First-principles data

Formula & Space group & System & Functional & Remark & Result \\
\hline
cubic intermetallic Al₃Sc & Pm3̄m & Au diffusing by the vacancy mechanism, substitutional on the Al site, paired with V_Al & RPBE on r2SCAN geometries & not checked against measurements; activation energies built on it missed their lab check & migration barrier in all three dimensions 0.94 eV; peak energy of the highest impurity–vacancy exchange step, measured from the most strongly bound impurity–vacancy pair 0.94 eV \\
ScAl & Pm-3m & Sc vacancy & r2SCAN meta-GGA & this method missed its lab check on diffusion in compounds & migration barrier E_m 1.56 eV; activation energy for diffusion (formation + migration), stoichiometric crystal at 300 °C 2.30 eV \\
Al adatom on Al/Lu-terminated C15 Al2Lu(110) & - & non-reconstructed surface, lowest-γ termination & RPBE & the same calculation in r2SCAN missed its lab check on pure metals' adatoms; a lower path may exist; this ideal face wouldn't be stable in equilibrium & migration energy barrier transverse to [1̄10] 1.80 eV \\
TaC & Fm-3m & Cu migration by the interstitial mechanism & r2SCAN meta-GGA & not checked against measurements & migration barrier in all three dimensions 2.39 eV; highest saddle-point energy along the Cu diffusion path relative to bulk Cu 8.71 eV \\
Rh vacancy at the Si-terminated RhSi(011) surface (MnP structure) & - & non-reconstructed surface, lowest-γ termination & r2SCAN meta-GGA & this method missed its lab check on pure metals' adatoms; a lower path may exist & E_m (∥ [100]) 2.02 eV; activation energy for diffusion along [100] (formation + migration), stoichiometric crystal at 300 °C 3.42 eV; migration energy barrier transverse to [100] 2.15 eV; sum of formation and migration energies for diffusion across [100], stoichiometric composition at 300 °C 3.56 eV \\
the Al adatom on Al/Ru-terminated CsCl-type RuAl(211) & - & ideal cut & DFT (PBEsol) & the same calculation in r2SCAN missed its lab check on pure metals' adatoms; no saddle was resolved above the path's highest minimum; the saddle point is unconfirmed; this ideal face wouldn't be stable in equilibrium; uses lower magnetic states in which it wasn't relaxed & E_m (∥ [011̄]) 1.77 eV; migration energy barrier transverse to [011̄] 1.59 eV \\
CuAu-I ordered In₀.₅Ga₀.₅As & P4̄m2 & Ti diffusing interstitially, an ordered alloy, path: the lowest for long-range travel within one plane, charge +2 & HSE06 hybrid DFT & not checked against measurements & migration barrier E_m 0.97 eV \\
diffusion of the Al vacancy along the metastable form of the coincidence interface of Al-terminated θ-CuAl2(001) with N-terminated WC-type TaN(0001) & - & 3:15 surface unit cells, twist angle 15°, in-plane strain in TaN of 0.1% and -3.7% & DFT (PBEsol) & the same calculation in r2SCAN missed its lab check; an idealized interface; the clean interface may be only metastable; a lower structure may exist & activation energy for migration along [010] 1.62 eV; activation energy for migration along [1̄00] 1.62 eV; lowest-direction migration energy relative to bulk 1.10 eV; migration barrier in the easiest direction minus the bulk's, plus the segregation energy -0.19 eV \\
Al adatom on Al/Sc-terminated C15 Al2Sc(110) & - & non-reconstructed surface, lowest-γ termination & RPBE & the same calculation in r2SCAN missed its lab check on pure metals' adatoms; uses lower magnetic states in which it wasn't relaxed; this ideal face wouldn't be stable in equilibrium & E_m (∥ [1̄10]) 1.55 eV \\
diffusion of the Ir self-interstitial in bulk IrAl & - & - & DFT (PBEsol) & the same calculation in r2SCAN missed its lab check & migration activation energy 0.61 eV \\
cubic intermetallic Al₃Lu & Pm3̄m & Luᵢ defect & RPBE & the same calculation in r2SCAN missed its lab check on diffusion in compounds; its lowest form is Lu on Al's site plus Al interstitial; a lower path may exist & migration barrier E_m 0.65 eV; activation energy for diffusion (formation + migration), stoichiometric crystal at 300 °C 3.71 eV; migration barrier relative to the lowest metastable state along the path 0.65 eV \\
ferroelectric orthorhombic HfO₂ & - & S diffusing interstitially, path: the lowest for long-range travel along one line, charge +2 & r2SCAN meta-GGA & not checked against measurements & migration barrier E_m 1.01 eV \\
orthorhombic iridium silicide IrSi & Pnma & Vac_Si defect & r2SCAN meta-GGA & this method missed its lab check on diffusion in compounds; the perfect crystal would probably distort at 0 K; a lower path may exist; the crystal distorts easily, so it may depend on the cell & migration barrier along the a axis 1.50 eV; migration energy along the c axis 1.50 eV \\
Mo & - & Mo-vacancy-assisted migration of Mo-site Ru, path: the lowest for long-range travel & r2SCAN meta-GGA & - & migration barrier E_m 1.33 eV \\
PtAl & P213 & Al vacancy & r2SCAN meta-GGA & this method missed its lab check on diffusion in compounds & migration barrier E_m 1.05 eV; activation energy for diffusion (formation + migration), stoichiometric crystal at 300 °C 2.70 eV \\
tetragonal molybdenum silicide Mo₅Si₃ & I4/mcm & molybdenum-on-silicon-site plus silicon monovacancy pair & r2SCAN meta-GGA & this method missed its lab check on diffusion in compounds & migration energy along the c axis 3.72 eV; c-axis diffusion activation energy Q, E_f + E_m, stoichiometric composition at 300 °C 6.31 eV; diffusion barrier along [001] with the lowest metastable state along the pathway as the energy zero 3.10 eV \\